## KCaAs (P4/nmm), (1 0 0) surface plane, thickness t = 12.7 Å
HSE06 results
E_surf: 0.50 J/m^2